First-principles data

Compound, Symmetry, System, Method, Remark, Substitution energy E_sub [eV]
β-Si3N4, P63/m, "O substituting for N (site 1 of 2), 1 in 16", DFT (PBEsol), -, 1.06
Co2Zr, "Fd-3m, no. 227", "Nb substitutional on Zr (Nb(Zr)), substituted fraction x = 1/8", PET-OMAD-S (machine-learned potential), -, 0.56
SnSi2Ge3, "P3m1, no. 156", "Sb substitutional on Ge (Sb(Ge)) (next to 1 Ge and 3 Sn), substituted fraction x = 1/12", DFT (r2SCAN), doubtful: it includes the strain energy of another functional's geometry, 0.87
Sn3Si3N8, P-6, "Bi substituting for Si, 1 in 6", SevenNet-l3i5 (machine-learned potential), -, 5.27